r2SCAN run on tetragonal PrPd2Si2 (space group #139) finished: permittivity at 633 nm (ε1) = -4.0, permittivity at 633 nm (ε2) = 8.9